Relaxed structures from a DFT study of Mn at the coincidence interface of Rh(111) with Ti(0001)

They can include metastable forms and reference structures, such as a clean host or a free molecule. Learned potentials proposed many of the starting structures, and made any amorphous part.

A slab (MnRh96Ti52, net moment 4.4 μB), relaxed in r2SCAN with the first 29 atoms held:
149
Lattice="10.749 0 0 -5.3745 9.3089 0 0 0 32.92" pbc="T T F"
Ti 9.1 0.612 13.345
Ti -0.865 3.447 13.334
Ti 2.001 4.011 13.334
Ti 4.849 4.749 13.345
Ti 0.08 6.211 13.334
Ti 5.78 7.66 13.281
Ti -1.983 8.309 13.345
Ti 1.156 1.181 13.366
Ti 4.026 1.808 13.354
Ti 6.964 2.796 13.354
Ti -2.893 5.595 13.366
Ti 2.954 6.894 13.366
Ti 0.976 9.066 13.354
Rh -0.889 2.148 15.394
Rh 1.826 2.3 15.398
Rh -2.259 4.455 15.398
Rh 0.405 4.557 15.369
Rh 3.139 4.639 15.394
Rh 5.879 4.569 15.435
Rh -3.647 6.913 15.39
Rh -1.033 6.882 15.394
Rh 1.649 6.914 15.398
Rh 4.472 6.888 15.39
Rh 3.054 9.119 15.435
Rh -4.983 9.178 15.39
Rh -2.342 9.291 15.435
Rh 7.153 2.127 15.521
Rh 4.511 2.305 15.521
Rh 0.302 9.237 15.521
Mn 1.053 6.021 4.606
Ti 0.825 2.972 6.445
Ti 4.468 6.442 6.444
Ti 2.44 8.527 6.419
Ti 2.892 0.766 6.499
Ti 5.829 1.403 6.52
Ti 8.681 2.242 6.519
Ti 3.664 3.611 6.481
Ti 6.544 4.322 6.515
Ti -1.15 5.091 6.484
Ti -3.288 7.188 6.461
Ti -0.353 7.832 6.5
Ti 5.325 9.307 6.49
Ti 1.658 5.734 6.938
Ti 9.043 0.53 8.64
Ti 1.195 1.203 8.631
Ti -2.917 5.49 8.641
Ti 5.81 7.62 8.625
Ti 4.177 1.913 8.673
Ti 7.006 2.671 8.701
Ti -0.791 3.401 8.679
Ti 4.868 4.82 8.669
Ti -2.071 8.39 8.65
Ti 0.858 9.046 8.69
Ti 2.099 3.904 8.811
Ti 3.001 7.072 8.784
Ti -0.121 6.269 8.856
Ti 10.706 0.014 11.033
Ti 2.818 0.738 11.049
Ti 1.697 5.736 11.05
Ti -3.267 7.201 11.039
Ti 5.784 1.445 11.117
Ti 8.65 2.182 11.086
Ti 0.773 2.842 11.096
Ti 3.762 3.553 11.097
Ti 6.608 4.384 11.061
Ti -1.291 5.036 11.097
Ti 4.576 6.437 11.06
Ti -0.414 7.97 11.097
Ti 2.506 8.61 11.069
Rh 8.499 1.429 17.714
Rh 0.43 1.467 17.683
Rh 3.104 1.491 17.711
Rh 5.782 1.453 17.749
Rh -0.917 3.766 17.689
Rh 1.753 3.805 17.689
Rh 4.444 3.82 17.714
Rh 7.153 3.753 17.712
Rh -2.28 6.082 17.683
Rh 0.385 6.098 17.689
Rh 3.072 6.122 17.682
Rh 5.794 6.108 17.684
Rh -3.629 8.447 17.683
Rh -0.973 8.421 17.715
Rh 1.714 8.425 17.712
Rh 4.431 8.425 17.683
Rh 1.757 0.681 19.881
Rh 4.431 0.679 19.898
Rh 7.127 0.671 19.898
Rh 9.826 0.669 19.88
Rh 0.417 3.003 19.879
Rh 3.101 3.021 19.887
Rh 5.787 3.009 19.898
Rh 8.48 2.991 19.888
Rh -0.943 5.325 19.879
Rh 1.748 5.341 19.879
Rh 4.439 5.348 19.88
Rh 7.125 5.326 19.881
Rh -2.295 7.652 19.88
Rh 0.39 7.657 19.887
Rh 3.089 7.663 19.881
Rh 5.782 7.66 19.878
Rh -0.931 2.23 22.082
Rh 1.752 2.23 22.083
Rh 4.438 2.232 22.088
Rh 7.129 2.229 22.088
Rh -2.279 4.556 22.083
Rh 0.408 4.556 22.078
Rh 3.093 4.56 22.082
Rh 5.782 4.562 22.086
Rh -3.624 6.883 22.084
Rh -0.937 6.88 22.082
Rh 1.751 6.883 22.082
Rh 4.439 6.885 22.084
Rh -4.966 9.21 22.085
Rh -2.283 9.208 22.086
Rh 0.407 9.208 22.088
Rh 3.1 9.209 22.086
Rh 0.408 1.452 24.266
Rh 3.093 1.453 24.265
Rh 5.781 1.454 24.264
Rh 8.47 1.453 24.264
Rh -0.937 3.78 24.264
Rh 1.75 3.782 24.264
Rh 4.437 3.783 24.264
Rh 7.124 3.782 24.265
Rh -2.283 6.107 24.265
Rh 0.405 6.108 24.264
Rh 3.094 6.11 24.265
Rh 5.78 6.11 24.268
Rh -3.625 8.434 24.269
Rh -0.939 8.434 24.264
Rh 1.751 8.435 24.265
Rh 4.438 8.435 24.268
Rh 1.756 0.677 26.421
Rh 4.442 0.677 26.419
Rh 7.129 0.679 26.418
Rh 9.817 0.68 26.42
Rh 0.412 3.006 26.418
Rh 3.098 3.005 26.418
Rh 5.784 3.005 26.419
Rh 8.472 3.005 26.418
Rh -0.933 5.33 26.418
Rh 1.753 5.333 26.418
Rh 4.439 5.333 26.42
Rh 7.127 5.331 26.421
Rh -2.276 7.657 26.42
Rh 0.41 7.659 26.418
Rh 3.097 7.661 26.421
Rh 5.785 7.66 26.423
